First-principles data

H_i in a-InGaZnO4; DD-PBE0 (remark: a learned potential made the glass; not checked against measurements); SD over samples of ε(+1/-1) (most stable site for each charge, hydride only at q = -1) 0.08 eV